{"compound": "ZnBeSiO4", "space_group": "I-4", "system": "(110) surface", "method": "r²SCAN", "E_surf [J/m2]": 1.57}
{"compound": "AcRh2Si2", "space_group": "P21/c", "system": "(001) face", "method": "r²SCAN", "E_surf [J/m2]": 1.39}
{"compound": "Ti6Al2N", "space_group": "I4/mmm", "system": "(001) face", "method": "r²SCAN", "E_surf [J/m2]": 1.91}
{"compound": "Sr2La3In2TaO12", "space_group": "P-1", "system": "(112) face", "method": "r²SCAN", "E_surf [J/m2]": 1.05}
{"compound": "CuAu", "space_group": "Pmma", "system": "(111) surface", "method": "r²SCAN", "E_surf [J/m2]": 1.21}
{"compound": "Ta3Nb", "space_group": "Fm-3m", "system": "(100) face", "method": "r2SCAN+rVV10", "E_surf [J/m2]": 2.93}
{"compound": "KNd2CuS4", "space_group": "Cmcm", "system": "(130) surface", "method": "r²SCAN", "E_surf [J/m2]": 0.47}
{"compound": "NaGaAlAsTe2", "space_group": "Pmm2", "system": "(100) face", "method": "r2SCAN+rVV10", "E_surf [J/m2]": 0.57}